Simulation summary

Within RPBE + dilute-defect thermodynamics, AuAl [P21/m] (0.2 at.% excess Au, cell with β = 92°) (remark: the same calculation in r2SCAN missed its lab check on diffusion in compounds; a lower path may exist) is found to have a sum of effective vacancy formation and migration energies for Au vacancy diffusion along b at 300 °C of 1.91 eV, an effective activation energy for diffusion along b via the Al antisite-vacancy pair at 300 °C (formation + migration) of 3.46 eV, an effective activation energy for diffusion along b via the Au antisite-vacancy pair at 300 °C (formation + migration) of 0.53 eV, a Q$_{2V}$,eff (∥ b, 300 °C), E$_f$,2V + E$_m$,2V of 1.50 eV and a Q$_{eff}$ for Al interstitial-mediated diffusion, ∥ b, 300 °C (E$_f$ + E$_m$) of 2.35 eV.